When a Si dangling bond (backed by two Ge and one O) with added Br near the interface of HfO2/SiO2 on Si0.75Ge0.25(001) strained to Si (0.4 Å into the Si0.75Ge0.25 from interface 4, lower (001) face of Si0.75Ge0.25 against SiO2) is calculated with r²SCAN (remark: one site in one model; the site was built around H, so may be tight; a lower structure may be missing; not checked against measurements), the E_pass (vs. Br2 molecules, EF at Si0.75Ge0.25 midgap, exothermic if negative) is -2.71 eV and the passivation reaction energy (negative if exothermic) from HBr, releasing 1/2 H2 (Fermi level at mid-gap of Si0.75Ge0.25) is -2.18 eV.